tetragonal NbPd2Ta in P4/mmm by PBEsol+DMFT -> largest paramagnetic-state d-shell local moment at long times 0.149 Bohr magnetons, max. d-shell μ_inst 1.754 Bohr magnetons, quasiparticle mass enhancement 1.079
rhombohedral Cd5S3SeTe in R3m by Stillinger-Weber (force field) (remark: without LO-TO splitting) -> highest optical phonon frequency at Γ 367 1/cm
antiperovskite AlLa3N in Pm-3m by DFT-PBEsol -> formation energy per atom -0.79 eV atom⁻¹
orthorhombic Cu2Se2SiTe2Zn in Fmm2 by DFT-r2SCAN -> volume 23.8 Å³ per atom
ScAgS2 in P-3m1 by BEEF-vdW (remark: without LO-TO splitting) -> highest optical phonon frequency at Γ 304 1/cm
tetragonal Al3Ga2InP6 in P-4m2 by PET-OMAD-S (machine-learned potential) -> B_0 78 GPa
BaY3Al8 in P3m1 by DFT-PBEsol -> B_0 70 GPa
rhombohedral CdHg2Mn2O5 in R3m, constrained to the CdHg2Zn2O5 lattice by DFT (LDA) -> magnetic moment 0.92 μB per atom
orthorhombic InLa6Tl3 in Pmm2 by vdW-DF-cx -> formation energy per atom -0.34 eV atom⁻¹
hexagonal AgRbS in P-6m2 by SCAN+rVV10 -> calculated direct gap E_g,dir 0.715 eV
Ga6P5Sb in P3m1 by PET-OMat-S (machine-learned potential) -> volume 22.2 Å³ per atom
HfZrSe2Te2 in P2/m by LAK -> calculated bandgap energy 0.00 eV
orthorhombic BeHgS2 in Pmn21 by DFT-PBEsol (remark: doubtful) -> static dielectric constant 13.3
Sn5HgSe6 in C2/m by DFT-PBEsol -> B_0 57 GPa
InAlO2 in Cm by evGW0@r2SCAN -> calculated bandgap energy 1.50 eV
tetragonal AlO8V2Y in I-4 by DFT-HSE06 -> calculated bandgap energy 3.57 eV
V2O2IBr3 in P1 by r2SCAN+rVV10 -> mass density 4.642 g/cm^3, avg. NN distance r_NN 2.109 Å, unit-cell parameter a 3.732 Å, unit-cell parameter b 7.010 Å, unit-cell parameter c 7.370 Å, average V-site bond length (2 nearest neighbors) 1.866 Å
orthorhombic AlRuTa2 in Immm by MS0 -> average DOS within approximately ±0.2 eV of the Fermi level 0.623 states/eV per atom, average band velocity magnitude at E_F 4.151 10⁵ m/s
antiperovskite Ca3OSn in Pm-3m, +1.5% (111) biaxial strain, out-of-plane dimension fixed by CHGNet 0.3.0 (machine-learned potential) -> strain-induced change in total energy 4.929 meV/atom, average in-plane stress (tensile positive) 2.215 GPa
Hg3ZnSeTe3 in Cm by DFT-r2SCAN -> volume 32.1 Å³ per atom
orthorhombic Mg2Se4TeZn3 in Imm2 by SevenNet-0 (machine-learned potential) -> B_0 48 GPa
monoclinic AuGaS2 in Cc by TPSSh -> calculated direct gap E_g,dir 2.470 eV
Sc2Zn4AlGa3 in C222 by r2SCAN+SOC -> volume 16.8 Å³ per atom
trigonal Cu2MgSi2Sr in P-3m1, constrained to the SrMgPt2Si2 lattice by DFT-r2SCAN -> phonon-limited in-plane resistivity ρ_ab at 300 K 18.00 uOhm cm, c-axis resistivity due to electron-phonon scattering at 300 K 35.19 uOhm cm, λ 0.424, electron MFP at 300 K 7.883 nm
Ca2SeF2 in I4/mmm by DFT (LDA) -> volume 16.5 Å³ per atom
monoclinic Ga3InP4 in Pm, under 3 GPa by r2SCAN+D3(BJ)-ATM -> calculated direct gap E_g,dir 1.533 eV
trigonal B2BrClO6Sr4 in P3m1, constrained to the Ba4B2O6BrCl lattice by r2SCAN+D3(BJ)-ATM (remark: without LO-TO splitting) -> highest optical phonon frequency at Γ 1188 1/cm
orthorhombic Cu2GaNi2Zr in Imm2 by PET-OMat-S (machine-learned potential) (remark: without LO-TO splitting) -> highest optical phonon frequency at Γ 360 1/cm
Sc3AuGa3Si2 in P-62m by LAK -> average DOS within approximately ±0.2 eV of the Fermi level 0.499 states/eV per atom
monoclinic AlInO8W2 in Cm by HISS -> B_0 248 GPa
monoclinic Al3CN2Ti6 in C2/m by DFT-HSE06 -> elastic-constant Debye temperature T_D 719.7 K
tetragonal Cd2RuSc2 in I4/mmm by DFT-HSE06 (remark: without LO-TO splitting) -> highest optical phonon frequency at Γ 299 1/cm